First-principles data

interstitially incorporated O close to where the SiO2 film meets the 4H-SiC(11-20) substrate, depth of 0.8 Å in amorphous SiO2 from interface 1, 2 Si neighbor(s) in charge state +1, 2 Si neighbor(s) in charge state -2 by TASK (remark: one site in one model; one charge is only metastable; the defect moves or rebonds away from this site; a charge may be bound only by the small cell; the same calculation in HSE06 missed its lab check) → trap energy ET − EV for the +1/0 transition, with EV of 4H-SiC -0.09 eV
interstitially incorporated H close to where the Al2O3 film meets the 4H-SiC(0001) substrate, C-face (000-1) 4H-SiC/a-Al2O3 interface 2, 0.4 Å on the Al2O3 side, bonded to 1 C in the +1 state and to 1 C in the -1 state by HSE (remark: one site in one model; includes a wider rearrangement of the stack; this method missed its lab check) → trap energy ET − EV for the +1/-1 transition, with EV of 4H-SiC 0.50 eV, +1/-1 ionization level below the CBM of 4H-SiC 2.64 eV, thermodynamic transition level ε(+1/-1) relative to the valence band maximum of amorphous Al2O3 2.91 eV, CTL (+1/-1) depth below the a-Al2O3 CBM 2.53 eV